Computed values

| crystal | symmetry | theory | result |
|---|---|---|---|
| Rb2CaBrClI2 | Immm | rev-vdW-DF2 | hole effective mass (harmonic mean over directions) 1.231 m_0; GH 5.68 GPa; Hill Young's modulus EH 15.34 GPa; Γ-point frequency of the computational cell's topmost phonon branch 289.8 cm⁻¹; ν (Hill average) 0.351; speed of sound (longitudinal, polycrystalline) 2.679 km/s |
| Mg2Ge2PSb3 | C2 | PBEsol | hole effective mass (harmonic mean over directions) 0.117 m_0; GH 19.53 GPa; Hill Young's modulus EH 51.56 GPa; Γ-point frequency of the computational cell's topmost phonon branch 348.5 cm⁻¹; ν (Hill average) 0.320; speed of sound (longitudinal, polycrystalline) 4.138 km/s |
| AuSbSe2 | R-3m, no. 166 | LDA | hole effective mass (harmonic mean over directions) 0.516 m_0 |
| In2S2Te | I41md, no. 109 | LDA | hole effective mass (harmonic mean over directions) 2.058 m_0 |